{"formula": "CrIr3", "sg": "Pm-3m, No. 221", "xc": "DFT (r2SCAN)", "net magnetic moment μ [μB/atom]": 0.35}
{"formula": "La4Ge3", "sg": "I-43d", "case": "neutral La vacancy, 28-atom cell, Ge-rich", "xc": "BLYP", "remark": "doubtful: it includes the strain energy of another functional's geometry", "formation energy [eV]": 1.10}
{"formula": "IrIn2", "sg": "Fm-3m", "case": "(110) surface, 6.7 Å film", "xc": "hybrid DFT (HSE06)", "remark": "doubtful", "density of states N(E) averaged over approximately EF ± 0.2 eV [states/eV per atom]": 0.428}
{"formula": "ZrTa2WC4", "sg": "I-4m2, No. 119", "case": "(100)-oriented surface, slab thickness = 4.5 Å", "xc": "DFT (r2SCAN)", "vacuum work function [eV]": 3.05}